Computed values

Within PET-OMAD-S (machine-learned potential), Te3Se (space group Im-3m, no. 229) (remark: doubtful: the cell and its end members may not have kept one structure) is found to have a mixing energy relative to Te and Se in the Pm-3m structure of -3.079 meV/atom.